| Compound | Symmetry | Case | Functional | Electronic DOS in a window of about ±0.2 eV centered on the Fermi energy [states/eV per atom] | Energy difference ΔE with respect to the unstrained lattice [meV per atom] | Average in-plane normal stress (+ tensile, − compressive) [GPa] |
|---|---|---|---|---|---|---|
| TaNbRh6 | P4/mmm | -1.5% biaxial strain in the (001) plane | GGA-PBEsol | 0.523 | 10.30 | -7.667 |